Simulation summary

Q: What does r2SCAN meta-GGA give for a Vac_Pb× center in FeNbO6Pb2 (#38) (30-atom cell) (remark: not the ground state)?
A: The density of states within about 0.4 eV of the Fermi energy is 0.081 states/eV per atom, the spin polarization around the Fermi energy is 65.47 %, the total magnetic moment per cell is 13 Bohr magnetons and the max. atomic spin moment ms is 3.740 Bohr magnetons.

Q: What does r2SCAN meta-GGA give for Au4Sc3 (#139) (remark: doubtful: the average over energy may be far from the value at the Fermi level itself, and can even change the other way)?
A: The density of states within about 0.4 eV of the Fermi energy is 0.661 states/eV per atom.

Q: What does rev-vdW-DF2 give for a Cu_Se× center (next to 2 Cu and 2 Pd) in Cu2PdSe4 (#74) (28-atom cell)?
A: The density of states within about 0.4 eV of the Fermi energy is 0.608 states/eV per atom.

Q: What does HSE06 hybrid DFT give for Nb4O5 (#137)?
A: The density of states within about 0.4 eV of the Fermi energy is 0.173 states/eV per atom.

Task: estimate the DFT (PBEsol) result for a neutral S vacancy in PdNi2S4 (I41/amd) (28-atom cell).
Answer: density of states within about 0.4 eV of the Fermi energy 0.502 states/eV per atom

Q: What does HSE12s give for a Si_Al center (6-fold site) in Al3Cu2 (#164) (1 in 18)?
A: The density of states within about 0.4 eV of the Fermi energy is 0.235 states/eV per atom.

Task: estimate the HSE06 hybrid DFT result for LaGd3Cd12 (P-6m2).
Answer: density of states within about 0.4 eV of the Fermi energy 0.458 states/eV per atom, spin polarization around the Fermi energy -6.99 % and max. atomic spin moment ms 7.252 Bohr magnetons

Q: What does HSE06 hybrid DFT give for vanadium on the zirconium site in C2TaZr (#166) (1 in 8)?
A: The density of states within about 0.4 eV of the Fermi energy is 0.237 states/eV per atom.